Simulation summary

Compound; Symmetry; Functional; Electronic part of the relative permittivity at the r²SCAN level
KGa3; I-4m2; r2SCAN; 26.37
K-Sr-Zn-Bi compound K2SrZnBi2; R-3m, rhombohedral; r2SCAN; 8.96